Calculated properties

ilmenite-type ZnGeO3 in R-3
functional: SevenNet-0 (machine-learned potential)
elastic stiffness constant C44: 13.27 GPa
Poisson's ratio νH in the Hill approximation: 0.397
vL (polycrystal): 5.939 km s⁻¹
shear sound speed (polycrystalline): 2.454 km s⁻¹
θD from elastic constants: 379.3 K

Sc3Sn3Si2 in P-62m, #189
functional: PET-OMAD-S (machine-learned potential)
elastic stiffness constant C44: 29.76 GPa
highest zone-center phonon frequency of the computed cell: 280.9 cm-1
Poisson's ratio νH in the Hill approximation: 0.360
vL (polycrystal): 4.297 km s⁻¹
shear sound speed (polycrystalline): 2.011 km s⁻¹
θD from elastic constants: 246.3 K